Computed values

According to HSE06 hybrid DFT, a neutral I monovacancy (V_{I}) (next to 2 Ga, 3 K and 1 Na) in monoclinic K2NaGaI4 in P2/m, #10 (pure-element reservoirs, 32-atom supercell) has an energy of formation of 3.22 eV. At the HSE06 hybrid DFT level, a neutral Sn-on-Au antisite (next to 1 Au, 1 In and 6 Sn) in PdAu3In3Sn3 in P3m1 (30-atom cell, from the pure elements) (remark: doubtful: it includes the strain energy of another functional's geometry) shows an energy of formation of 0.93 eV. According to PET-OMat-S (machine-learned potential), tetragonal Ti3TaCo8 in P-4m2, #115 has a second-order elastic constant C44 of 114.4 GPa and a ν (Hill average) of 0.272. According to HSE06 hybrid DFT, monoclinic MgCd3Zn2Se6 in Cm, #8 has a calculated electronic band gap of 1.95 eV. According to r2SCAN meta-GGA, hexagonal MgPt2Ga in P63/mmc, #194 has a lattice parameter a of 4.242 Å and a lattice constant c of 8.522 Å. At the r2SCAN+SOC level, a neutral Zr monovacancy (V_{Zr}) (site 1 of 3) in tetragonal Zr5Ru in P4/mmm, #123 (24-atom simulation cell, Zr-rich chemical potentials) shows an energy of formation of 2.35 eV. At the r2SCAN+D3(BJ) level, a sheet of BiSF in Pnma (2 layers) shows a calculated smallest direct gap of 2.424 eV. At the r2SCAN meta-GGA level, a neutral Ag monovacancy (V_{Ag}) in cubic ZrAg3S4 in P-43m, #215 (simulation box of 32 atoms) shows an average outward relaxation of the first-neighbor shell around the defect of 0.192 Å and a largest host-atom relaxation distance of 0.254 Å.